Computed values

## SrLaTi2O6 (I-42m)
r2SCAN results
electronic density of states near the Fermi level (within about 0.4 eV): 0.293 states/eV per atom

## PtRu6Ta5 (Immm)
HSE12s results
electronic density of states near the Fermi level (within about 0.4 eV): 0.371 states/eV per atom